Crystal, Symmetry, System, Functional, Remark, Result
gas-phase dissociative electron attachment e⁻ + InH2Et → InH2 + C2H5⁻, -, -, PBE0-D3(BJ)//ωB97X-D3(BJ), not checked against measurements, thermochemical reaction threshold ΔE(0 K) 2.77 eV
solution reaction HCl + Ge(OH)₃(OGeF(OH)₂) → GeFCl(OH)₂ + Ge(OH)₄ (solvent: water), -, "pure water as a continuum only, non-dissociated solutes at 1 mol/L", ωB97M-V/SMD//B3LYP-D4, checked against only a few measurements, ΔG_rxn at 25 °C -29.1 kJ/mol; electronic reaction energy ΔE -23.9 kJ/mol
solution reaction H₂O₂ + Ti(OH)₃(OSi(OH)₃) → Ti(OH)₃(OOH) + Si(OH)₄ (solvent: water), -, "pure water as a continuum only, non-dissociated solutes at 1 mol/L", ωB97M-V/C-PCM//B3LYP-D4, checked against only a few measurements, ΔG_rxn at 25 °C 1.0 kJ/mol
monoclinic La₃RuI₃, "P2₁/m, #11", "geometry optimized at the r²SCAN level, axis convention b < a < c", r²SCAN + SOC + Boltzmann transport with a constant relaxation time, "the same calculation in r2SCAN missed its lab check on Hall coefficients for a constant mean free path; without dispersion, so weakly bound layers or chains may lie too far apart; its Fermi surface is small, so slight doping could change this greatly; it has a gap, or nearly one, in some functional, so may be no metal; so anisotropic that a polycrystal's value can lie far from the mean", directionally averaged low-field Hall coefficient R0 at T = 295 K 324 ×10⁻¹⁰ m³/C
gaseous Mo(cod)⁺, -, "quartet, cation of: (1,5-cyclooctadiene)molybdenum", r²SCAN-D4//ωB97X-D3(BJ), a ground state's spin is unsure, ΔEel(quartet → doublet) 0.10 eV
overlayer of CO on the Si-terminated hexagonal MoSi₂(10-11) surface, -, surface cell area 1.07 nm², RPBE//rev-vdW-DF2, not checked against measurements; the surface itself rearranges; at best metastable in rev-vdW-DF2, "ΔE_ads per adsorbate (mean, 13.1 nm^-2, negative = exothermic) 0.02 eV"
alpha-germanium, -, "N_{Ge}–Si_{Ge} pair, spin magnetic moments of 1 and 0 μB in charge states 0 and -1, respectively", r2SCAN, "such barriers missed their lab check, and real ones can be far lower", "height of the crossing point above the initial-state minimum in the configuration coordinate diagram, hole capture at q = -1 0.02 eV"
low-cristobalite SiO₂(101) with 4.9 single silanol groups per square nanometre, -, "reaction Y-O-H* + HfCl4 → Y-O-HfCl3* + HCl (next cycle's ligand exchange; following O-H* + YCp3 → O-Y(C5H5)2* + CpH and then O-Y(C5H5)2* + H2O → O-Y(C5H5)(OH)* + CpH and then O-Y(C5H5)(OH)* + H2O → O-Y(OH)2* + CpH; the grafted Y is bonded to three O and one OH of the surface), 1.63 nm² surface cell", HSE06-D3(BJ)//r²SCAN+rVV10, "not checked against measurements; a surface group had already gained or lost an atom, unlike in the equation; the starting fragment isn't quite the equation's", "E_ads of the unreacted molecule (negative = bound) -2.66 eV; ΔE_rxn from the separated reactants to the separated products -0.71 eV; E(separated products, best site found) − E(separated reactants) -0.81 eV; E(adsorbed products) − E(separated reactants), before desorption -1.34 eV; desorption energy of the gaseous product 0.63 eV"
bare TiN(100), -, "C atom (bonded to O and 2 C) of intact adsorbed hexafluoroacetylacetone (enol), coverage 0.86 per nm²", r²SCAN+rVV10, "at best metastable, as a reacted form is lower", C–O bond length 1.34 Å; minimum C–C bond length 1.37 Å; largest bonded C–C distance 1.52 Å; height z (z = 0 at the top heavy atom of the adsorbate-free surface) 2.4 Å
amorphous Ga-Zn oxide (Ga:Zn = 1:2), -, "O atom (bonded to 1 Ga and 2 Zn; to 1 Ga and 3 Zn without the defect; 3.19 Å from the defect) at an O vacancy holding two H (charge 0; as two H on metals; the missing O was bonded to 2 Ga and 1 Zn; nearest metals Ga at 1.8 Å, Zn at 2.0 Å, Zn at 2.5 Å, Zn at 2.6 Å and Zn at 3.5 Å)", r2SCAN, not checked against measurements; a learned potential made the glass; includes a lasting rearrangement of the glass; with the core hole its sign may differ, "O 1s binding energy shift without final-state effects, relative to the O average in the defect-free film -0.47 eV; initial-state O 1s core-level shift (CLS) from the same atom's binding energy in the pristine structure -0.39 eV"
amorphous InGaZnO₄ surface with OH at an areal density of 6.9 nm⁻², -, "C atom (bonded to O, and to O and Ga of the surface) of intact adsorbed CO, adsorbate coverage of 0.86 per nm²", r²SCAN ΔSCF on r²SCAN+rVV10 geometries, "not checked against measurements; one small patch, and a learned potential made the glass; the surface is metastable, as it has a lower form; at best metastable, as a reacted form is lower; a bond of the surface opens", initial-state term of ΔEB(C 1s) relative to C attached to O in CO gas 0.17 eV
interstitial hydrogen close to the interface between Al₂O₃ and GaN(0001), -, "5.1 Å into the GaN from interface 2, the N face, (000-1), of GaN against Al2O3, bonded to 1 N at charge +1, bonded to 3 Ga at charge -1, Fermi level at the VBM of GaN, against H2 molecules", HISS, one site in one model; not checked against measurements, defect formation energy E_f for q = +1 -1.49 eV; defect formation energy E_f for q = 0 3.13 eV; defect formation energy E_f for q = -1 5.48 eV